First-principles data

formula  space group  case  functional  remark  result  experiment
VTi2Si2C5  #156  (11-20) plane strained biaxially by +3%  DFT-HSE06  -  average volume per atom 12 Å3/atom  -
CdCoF5  #71  under +2.4% shear between [010] and [001]  DFT-HSE06  -  ⟨d_NN⟩ 1.933 angstrom; min. Co–1NN distance 1.833 angstrom; largest Co–ligand distance in the first coordination shell 1.960 angstrom  -
CuF3 (copper(III) fluoride)  #12  -  HSE06+D3(BJ)  -  magnetic moment per atom 0.5 Bohr magnetons per atom  -
PbSnZnSe3  #156  -  DFT-PBEsol  -  average volume per atom 24 Å3/atom  -
rock-salt RbCl  Fm-3m  -  GW (G0W0 from PBE)  -  calculated bandgap energy 7.8 eV  band gap = 8.2 eV (rocksalt, 80 K, direct, Γ15(3/2)-Γ1 interband threshold, optical absorption)
La2FeIr4Si3  P-4m2  -  PET-OMat-S (machine-learned potential)  not the ground state  formation energy per atom -0.9 eV/atom  -
Ta2NbW2Mo4  #12  -  PET-OMAD-S (machine-learned potential)  -  bulk modulus B 237 GPa  -
SrRuAs  #129  -  rVV10  -  bulk modulus B 33 GPa  -
Pb2FeTaO6 (lead iron tantalate)  #25  ε_[001] = +2%, uniaxial  DFT-PBEsol  not the ground state  average volume per atom 13 Å3/atom  -
Al5RhPt2  #156  -  MACE-MPA-0 (machine-learned potential)  without LO-TO splitting  maximum zone-center phonon frequency (no LO-TO splitting) 313 1/cm  -
Ba2NiPtO6  #156  -  mBEEF  -  conduction-band effective mass 2.47 m0  -
AgRhSe2  #166  -  DFT-PBEsol  -  formation energy per atom -0.2 eV/atom  -